Sc8MgZr2 in C2/m was studied in r2SCAN, where its mean Bader basin volume (Sc) equals 19.3 Å³, its mean Bader basin volume (Mg) equals 30.6 Å³ and its mean Bader basin volume (Zr) equals 42.4 Å³.

Within r²SCAN+U, Li1 Mo2 Np1 O8 in C2, monoclinic is found to have a mean Bader basin volume (Li) of 4.0 Å³, a mean Bader basin volume (Np) of 17.6 Å³, a mean Bader basin volume (Mo) of 9.7 Å³ and a mean Bader basin volume (O) of 14.7 Å³.

Within r2SCAN, Eu4B4O11F2 in C2/c is found to have a mean Bader basin volume (Eu) of 14.5 Å³, a mean Bader basin volume (B) of 1.3 Å³, a mean Bader basin volume (O) of 12.1 Å³ and a mean Bader basin volume (F) of 12.2 Å³.

Within r2SCAN, La12Co6Ag in Im-3 is found to have a mean Bader basin volume (La) of 28.6 Å³, a mean Bader basin volume (Co) of 22.3 Å³ and a mean Bader basin volume (Ag) of 41.2 Å³.

Within r2SCAN, Fe1 Ga2 Rh3 in P-3m1, trigonal is found to have a mean Bader basin volume (Fe) of 10.0 Å³, a mean Bader basin volume (Rh) of 16.3 Å³ and a mean Bader basin volume (Ga) of 10.9 Å³.

Within r²SCAN+rVV10, K2 Li1 Se4 U1 in P2/m, monoclinic is found to have a mean Bader basin volume (K) of 21.3 Å³, a mean Bader basin volume (Li) of 4.2 Å³, a mean Bader basin volume (U) of 20.0 Å³ and a mean Bader basin volume (Se) of 38.4 Å³.

La2Pd5Zn2 in P4/mmm was studied in r2SCAN, where its mean Bader basin volume (La) equals 20.2 Å³, its mean Bader basin volume (Pd) equals 19.8 Å³ and its mean Bader basin volume (Zn) equals 15.3 Å³.

Within r2SCAN, P2 Pd1 Ti2 in P63/mmc, hexagonal is found to have a mean Bader basin volume (Ti) of 10.4 Å³, a mean Bader basin volume (Pd) of 16.4 Å³ and a mean Bader basin volume (P) of 19.9 Å³.

Within r2SCAN, Bi1 Pd2 Te1 in Pbcm, orthorhombic is found to have a mean Bader basin volume (Pd) of 18.8 Å³, a mean Bader basin volume (Bi) of 25.3 Å³ and a mean Bader basin volume (Te) of 25.9 Å³.

Pt2 Y1 Zn3 in Immm, orthorhombic was studied in r2SCAN, where its mean Bader basin volume (Y) equals 14.3 Å³, its mean Bader basin volume (Pt) equals 24.3 Å³ and its mean Bader basin volume (Zn) equals 14.5 Å³.

Ag1 Al6 Ga1 in P4/mmm, tetragonal was studied in r2SCAN, where its mean Bader basin volume (Ag) equals 20.8 Å³, its mean Bader basin volume (Ga) equals 19.0 Å³ and its mean Bader basin volume (Al) equals 15.8 Å³.

Ca2 Ge3 Ir4 Sc1 in P-4m2, tetragonal was studied in r2SCAN, where its mean Bader basin volume (Ca) equals 13.2 Å³, its mean Bader basin volume (Sc) equals 10.6 Å³, its mean Bader basin volume (Ir) equals 24.8 Å³ and its mean Bader basin volume (Ge) equals 16.4 Å³.

Within r²SCAN+U, barium manganese carbonate in R-3, rhombohedral is found to have a mean Bader basin volume (Ba) of 24.4 Å³, a mean Bader basin volume (Mn) of 9.8 Å³, a mean Bader basin volume (C) of 3.4 Å³ and a mean Bader basin volume (O) of 14.8 Å³.

Within r2SCAN, Na5UO2(HSO4)(SO4)3·H2O in P-1 is found to have a mean Bader basin volume (Na) of 8.8 Å³, a mean Bader basin volume (U) of 14.5 Å³, a mean Bader basin volume (H) of 1.7 Å³, a mean Bader basin volume (S) of 3.5 Å³ and a mean Bader basin volume (O) of 16.5 Å³.

Hf5 Y1 in P-62m, hexagonal was studied in r2SCAN, where its mean Bader basin volume (Y) equals 17.1 Å³ and its mean Bader basin volume (Hf) equals 24.9 Å³.

Cd2 In1 Li1 Se4 in Cm, monoclinic was studied in r²SCAN+rVV10, where its mean Bader basin volume (Li) equals 3.8 Å³, its mean Bader basin volume (Cd) equals 21.8 Å³, its mean Bader basin volume (In) equals 21.3 Å³ and its mean Bader basin volume (Se) equals 37.1 Å³.

C8H13CdCl2N5O4 in P-1, triclinic was studied in r²SCAN+rVV10, where its mean Bader basin volume (Cd) equals 15.7 Å³, its mean Bader basin volume (C) equals 7.0 Å³, its mean Bader basin volume (O) equals 15.4 Å³, its mean Bader basin volume (N) equals 14.5 Å³, its mean Bader basin volume (H) equals 4.3 Å³ and its mean Bader basin volume (Cl) equals 32.5 Å³.

Within r2SCAN, Ca1 Co1 In4 in Pmma, orthorhombic is found to have a mean Bader basin volume (Ca) of 15.3 Å³, a mean Bader basin volume (Co) of 16.6 Å³ and a mean Bader basin volume (In) of 25.4 Å³.

Mo4 Pd1 Ti5 in P4/mmm, tetragonal was studied in r2SCAN, where its mean Bader basin volume (Ti) equals 10.4 Å³, its mean Bader basin volume (Mo) equals 20.8 Å³ and its mean Bader basin volume (Pd) equals 21.2 Å³.

Within r2SCAN, Co1 La2 Si2 in C2/m, monoclinic is found to have a mean Bader basin volume (La) of 23.2 Å³, a mean Bader basin volume (Co) of 18.5 Å³ and a mean Bader basin volume (Si) of 24.4 Å³.

Within r²SCAN+rVV10, Cl6 H1 Rb1 Ru1 in P-1, triclinic is found to have a mean Bader basin volume (Rb) of 27.7 Å³, a mean Bader basin volume (Ru) of 12.4 Å³, a mean Bader basin volume (H) of 2.4 Å³ and a mean Bader basin volume (Cl) of 27.8 Å³.

Within r²SCAN+U, F8 Ni1 Pd2 in C2/m, monoclinic is found to have a mean Bader basin volume (Ni) of 8.6 Å³, a mean Bader basin volume (Pd) of 12.5 Å³ and a mean Bader basin volume (F) of 12.6 Å³.

In3 Nb12 Ti1 in Pmmm, orthorhombic was studied in r2SCAN, where its mean Bader basin volume (Ti) equals 11.9 Å³, its mean Bader basin volume (Nb) equals 18.4 Å³ and its mean Bader basin volume (In) equals 21.0 Å³.

Ga2 Pd6 Pt1 in Fmmm, orthorhombic was studied in r2SCAN, where its mean Bader basin volume (Pd) equals 15.7 Å³, its mean Bader basin volume (Pt) equals 16.9 Å³ and its mean Bader basin volume (Ga) equals 11.1 Å³.

Within r²SCAN+rVV10, C13H17NO3SSe2 in P-1, triclinic is found to have a mean Bader basin volume (C) of 9.3 Å³, a mean Bader basin volume (H) of 5.9 Å³, a mean Bader basin volume (O) of 16.5 Å³, a mean Bader basin volume (N) of 13.3 Å³, a mean Bader basin volume (Se) of 31.7 Å³ and a mean Bader basin volume (S) of 5.6 Å³.

Al7 Ti2 Zn2 in C2/m, monoclinic was studied in r2SCAN, where its mean Bader basin volume (Ti) equals 12.0 Å³, its mean Bader basin volume (Zn) equals 19.7 Å³ and its mean Bader basin volume (Al) equals 16.4 Å³.

Br6 Cr1 In2 Tl1 in P21/c, monoclinic was studied in r²SCAN+U+rVV10, where its mean Bader basin volume (Tl) equals 31.9 Å³, its mean Bader basin volume (In) equals 29.3 Å³, its mean Bader basin volume (Cr) equals 10.3 Å³ and its mean Bader basin volume (Br) equals 34.4 Å³.

Ca2 Cu1 O6 Ru1 in P21/c, monoclinic was studied in r²SCAN+U, where its mean Bader basin volume (Ca) equals 11.0 Å³, its mean Bader basin volume (Cu) equals 8.0 Å³, its mean Bader basin volume (Ru) equals 9.5 Å³ and its mean Bader basin volume (O) equals 11.9 Å³.

PbTiTeO6 in P-31c was studied in r2SCAN, where its mean Bader basin volume (Pb) equals 22.1 Å³, its mean Bader basin volume (Ti) equals 6.9 Å³, its mean Bader basin volume (Te) equals 8.6 Å³ and its mean Bader basin volume (O) equals 14.9 Å³.

Ca2NAt in R-3m was studied in r2SCAN, where its mean Bader basin volume (Ca) equals 14.1 Å³, its mean Bader basin volume (N) equals 23.8 Å³ and its mean Bader basin volume (At) equals 43.4 Å³.

Within r2SCAN, Ca2 Co2 Ni15 in R-3m, rhombohedral is found to have a mean Bader basin volume (Ca) of 12.1 Å³, a mean Bader basin volume (Co) of 11.4 Å³ and a mean Bader basin volume (Ni) of 12.6 Å³.

Within r2SCAN, Hf2 P1 Zr1 in Cmcm, orthorhombic is found to have a mean Bader basin volume (Hf) of 19.1 Å³, a mean Bader basin volume (Zr) of 17.6 Å³ and a mean Bader basin volume (P) of 21.7 Å³.